Calculated properties

Crystal, Case, Theory, Solute-to-nearest-Mo distance for the O solute [Å], Bader partial charge of the O impurity atom [e], V_Voronoi of the O solute [Å^3]
O-doped Σ19 (116)[1-10] symmetric tilt grain boundary in bcc Mo, "site of lowest segregation energy, one solute atom per 0.61 nm²", r2SCAN meta-GGA, 2.00, -1.22, 13.0